the study of doping limits (r2SCAN, against HSE06's band edges) run on AgZnInSe₃ in Cm finished: n-type Fermi-level limit below E_C = -0.15 eV, p-type Fermi-level pinning energy above the valence-band maximum = 0.05 eV
r2SCAN+rVV10 run on wolframite-type scandium niobate in P2/c finished: E_f = -3.42 eV/atom
HSE06, on the structure from r2SCAN, of the electrons alone, at long wavelengths run on Dy₃CrO₆ in R-3 finished: optical birefringence = 0.034, refractive index n = 1.966
DFT (r2SCAN) run on MgNi2Ga in Fm-3m, (110) surface, no spin finished: WF = 4.30 eV
DFT (r2SCAN) run on CaAu₆Bi₂ in P3m1 finished: density ρ = 14.13 g cm⁻³, cohesive energy of the solid = 3.27 eV/atom, DOS(E_F) = 0.29 per eV per atom
r2SCAN+rVV10 run on CaTiO3 in R-3, (2-1-13) surface finished: γ_surf = 1.17 J m-2
derived from HSE06, and from the study of doping limits (r2SCAN, against HSE06's band edges) run on Cu₂InGaTe₄ in I-4 finished: separation of the n-type and p-type Fermi-level pinning energies = 1.02 eV
DFT (r2SCAN) run on K₂Mo₃O₁₀ (potassium trimolybdate) in C2/c, (1 1 0) slab finished: γ_surf = 0.17 J m-2